Computed values

* KTaO3 perovskite, (110) film at -2% biaxial strain, space group Cmmm: r2SCAN+rVV10 (remark: not checked against measurements) calculated E_gap 2.61 eV
* P21/c-phase Hf0.5Zr0.5O2 with 6.25% of the cation sites taken by Sc and 3.12% of the anion sites taken by H, 0 GPa, Hf15Zr15Sc2O62H2 quasirandom supercell, single configuration: r2SCAN+rVV10 (remark: not checked against measurements) average high-frequency dielectric constant ε_∞ 4.72
* Br-terminated Si(100)-(2×1) (one Br per dimer atom), one impact of a neutral 50 eV Ar atom, normal incidence, aimed 0.1 Å from the highest Si atom, on a line passing 0.77 Å from an Br 2.1 Å above the top and 0.10 Å from an Si at the top, slab at 0 K, depths below the host's highest atom, negative above it: r2SCAN molecular dynamics (remark: one trajectory, not a mean) E_k(slab) after 190.8 fs 13.93 eV, E_k(slab) after 524.9 fs 7.50 eV
* α-cristobalite SiO2(101) with a single-silanol density of 4.9 nm⁻², band of the torsion of OH bonded to Si (mixed with the C-C stretch of CH3 bonded to C; one mode per cell) at the reacting site after the step O-HfCl3* + tBuOH → O-HfCl2(OtBu)* + HCl (earlier: HfCl4 binds at O-H and loses Cl as HCl), computational cell 1.6 nm² in area: r2SCAN+rVV10 (remark: not checked against measurements; the product may have lower forms) infrared intensity I_⊥ (per cell, field perpendicular to the surface plane) 2.8 km/mol
* Ga-site vacancy close to the interface of SiO2 on the polar Al0.25Ga0.75N faces, 0.8 Å into the Al0.25Ga0.75N from interface 1, the metal face, (0001), of Al0.25Ga0.75N against SiO2, at a site bonded to 3 N + 1 O: TASK (remark: one site in one model; a metastable level in HSE06; includes a wider rearrangement of the stack; not converged with the cell's size; the same calculation in HSE06 missed its lab check) E(0/-1) − E_V, with E_V of Al0.25Ga0.75N 1.61 eV, E(-1/-2) − E_V, with E_V of Al0.25Ga0.75N 1.08 eV
* hexagonal cadmium(II) selenide (CdSe) (space group P63mc, #186), calcium on a cadmium site at an I2-type (0001) stacking fault, charge state 0: r2SCAN (VASP) Q_Bader(Ca), site nearest the fault plane 1.5 e, d_min(Ca–Se) at the site closest to the fault plane 2.804 angstrom, off-center displacement of Ca at the site closest to the fault plane 0.01 angstrom, Bader charge of Ca far from the fault 1.5 e, smallest calcium–selenium separation well away from the fault 2.806 angstrom, Ca off-site displacement (far from the fault plane) 0.05 angstrom
* 4H-carborundum, scandium–beryllium defect pair (Sc_Si–Be_Si), 4H polytype, charge 0, spin 1/2, on the quasi-cubic site of Si and the quasi-cubic site of Si, about C1 symmetry, nucleus: Sc with 5 C at 2.12 to 2.91 Å, part of the defect, 3.79 Å from the atom with the most spin: r2SCAN on HSE06 geometries (remark: transition-metal guests' couplings missed their lab check) ⁴⁵Sc isotropic hfc constant 20.4 MHz, ⁴⁵Sc dipolar hyperfine coupling constant T (A_∥ = a_iso + 2T) 11.3 MHz
* sinoite (disilicon dinitride oxide), substitutional vanadium impurity at the silicon site, minimum-energy configuration at every charge state: r²SCAN (remark: the supercell may bias an open shell's anisotropy; not checked against measurements) strain derivative of the formation energy in charge state 0 under tensile biaxial strain in the (001) plane -112 meV/%, dE_f/dε (uniaxial stress ∥ [100], tensile ε > 0, q = 0) -68 meV/%
* hexagonal zinc monoxide (ZnO) (space group P63mc, #186), wurtzite, [2-1-10] tension at a fixed hydrostatic pressure of 4 GPa, other stress components relaxed, stress and strain relative to the hydrostatic state: r²SCAN ε_trans (⊥ load, ⊥ [0001]) at ε_axial = +1% -0.5 %, ε_trans (⊥ load, ⊥ [0001]) at ε_axial = +2.5% -1.3 %, ε_trans (⊥ load, ⊥ [0001]) at ε_axial = +5% -2.6 %, ε_trans (⊥ load, ⊥ [0001]) at ε_axial = +7.5% -4.1 %, ε_trans (⊥ load, ⊥ [0001]) at ε_axial = +10% -5.6 %, ε_trans (⊥ load, ⊥ [0001]) at ε_axial = +12.5% -7.2 %
* amorphous Ga-Zn oxide (Ga:Zn = 5:1), O atom (bonded to 3 Ga and 1 Zn; 3.70 Å from the defect) at interstitial H (charge -1; as H on metal; nearest metals Ga at 1.5 Å, Ga at 2.4 Å, Ga at 2.6 Å, Ga at 3.0 Å and Ga at 3.1 Å): r²SCAN (remark: such values missed their lab check; a learned potential made the glass; usually not the lowest form at this charge) ¹⁷O quadrupolar coupling constant C_Q 3.50 MHz, quadrupolar asymmetry parameter η_Q 0.81
* V_C close to the interface between nitrided SiO2 and the polar faces of 4H-SiC, 3.8 Å into the 4H-SiC from interface 1, the Si face, (0001), of 4H-SiC against nitrided SiO2, at a site bonded to 4 Si, Fermi level at the VBM of 4H-SiC, against graphite: HISS (remark: one site in one model; not checked against measurements) E^f (q = +2) 1.51 eV, E^f (q = +1) 3.31 eV, E^f (q = 0) 5.26 eV, E^f (q = -1) 8.37 eV, E^f (q = -2) 11.22 eV
* Mg grain-boundary diffusion in the (11-21)[1-100] symmetric tilt GB of HCP Ru: RPBE (remark: the same calculation in r2SCAN missed its lab check) segregation energy, E_seg, with respect to the most stable bulk site in Ru (negative for attraction) -0.56 eV
* amorphous form of Ga2O3, O atom (bonded to 3 Ga; 3.04 Å from the defect) at an O vacancy with one H 2.1 Å away (charge -1; as H on metal; the missing O was bonded to 3 Ga; the metals nearest to the vacant site are Ga at 1.4 Å, Ga at 1.6 Å, Ga at 2.2 Å, Ga at 3.2 Å and Ga at 3.6 Å): r²SCAN (remark: such values missed their lab check; a learned potential made the glass; metals trap two of the electrons) ¹⁷O quadrupolar coupling constant C_Q 4.75 MHz, quadrupolar asymmetry parameter η_Q 0.49
* amorphous multicomponent oxide with In, Ga and Zn cations in a mole ratio of 2:1:3, O atom (bonded to 1 In and 3 Zn; 2.93 Å from the defect) at an O vacancy holding one H (charge -1; as H on metal; the missing O was bonded to 3 In and 1 Zn; nearest metals In at 2.0 Å, Zn at 2.4 Å, In at 2.4 Å, In at 2.5 Å and Zn at 2.9 Å): HSE06 on r2SCAN geometries (remark: such values missed their lab check; a learned potential made the glass; metals trap two of the electrons, and in HSE06 such forms are almost never as stable as charge +1; includes a lasting rearrangement of the glass) ¹⁷O quadrupolar coupling constant C_Q 2.90 MHz
* hexagonal lanthanum sesquioxide, vacancy–germanium defect pair (V_La–Ge_La), charge -1, spin 1/2, about C1 symmetry, nucleus: La with 7 O at 2.34 to 2.71 Å, 2.71 Å from the atom with the most spin: r2SCAN on HSE06 geometries (remark: this charge is never the stable one) integrated spin magnetization in the atom's Voronoi volume -0.006 electrons
* m-zirconium(IV) oxide, substitutional palladium impurity at the zirconium site, net spin moment: 2 μB for charge +2, 1 μB for charge +1, metastable defect configuration for charge +1: HISS (remark: the same atoms are lower as another defect; such values missed their lab check) relaxation energy in charge state +2, from the equilibrium geometry of charge state +1 1.16 eV, Huang–Rhys factor in charge state +2, starting from the geometry of charge state +1 33, effective phonon energy ħΩ in charge state +2, along the +2/+1 configuration coordinate 30 meV, relaxation energy in charge state +1, from the equilibrium geometry of charge state +2 1.08 eV, Huang–Rhys factor in charge state +1, starting from the geometry of charge state +2 29, effective phonon energy ħΩ in charge state +1, along the +2/+1 configuration coordinate 32 meV